We ran r2SCAN meta-GGA on PtCd4 (I4/m) and found that its formation energy per atom is -0.19 eV/atom.

We ran r2SCAN+rVV10 on Ni2Rh4Hg7Pb5 (Cm) and found that its formation energy per atom is -0.02 eV/atom.

We ran r2SCAN+rVV10 on KLuPtHfO6 (R3) and found that its formation energy per atom is -2.54 eV/atom.

When TaW (Fd-3m) is calculated with r2SCAN meta-GGA, the formation energy per atom is -0.07 eV/atom.

We ran r2SCAN meta-GGA on Lu2IrIn8 (P4/mmm) (no spin) and found that its formation energy per atom is -0.42 eV/atom.

When LaF2 (Fm-3m) is calculated with DFT (PBE), the formation energy per atom is -3.45 eV/atom.

When Mn3F8 (P-1) is calculated with r2SCAN meta-GGA, the formation energy per atom is -2.84 eV/atom.

When LiAuO2 (Immm) is calculated with r2SCAN+rVV10, the formation energy per atom is -0.85 eV/atom.

We ran r2SCAN+U on CrRu2O6 (P42/mnm) and found that its formation energy per atom is -1.57 eV/atom.

When RbSbO2 (C2/c) is calculated with HSE06 hybrid DFT, the formation energy per atom is -1.48 eV/atom.

When Na2Nb4O11 (R-3c) is calculated with HSE06 hybrid DFT, the formation energy per atom is -2.65 eV/atom.

We ran r2SCAN+rVV10 on Sc3SBr7 (P3m1) and found that its formation energy per atom is -1.97 eV/atom.